First-principles data

formula & system & method & remark & log10 of the reverse rate constant in s⁻¹ (250 °C) \\
\hline
HfO$_2$($\bar{1}$11) (monoclinic, hydroxylated, terminal OH 2.3/nm², bridging OH 2.3/nm²) & reaction MoCl5 → MoCl4* + Cl*, cell footprint 1.31 nm², gas pressure set to 10 Pa & transition-state theory on optB88-vdW//r2SCAN+rVV10 & r2SCAN+rVV10 missed its lab check on sticking probabilities; a higher saddle may lie on the way; an unconfirmed saddle; from a constrained structure, not a true saddle; other bonds change too; the saddle covers only part of the step; the saddle may be that of another motion & 6.7 \\